compound; symmetry; method; remark; formation energy [eV/atom]
rhombohedral Cr2AlCuSe6; R3; DFT-PBE; doubtful: it includes the strain energy of another functional's geometry; -0.44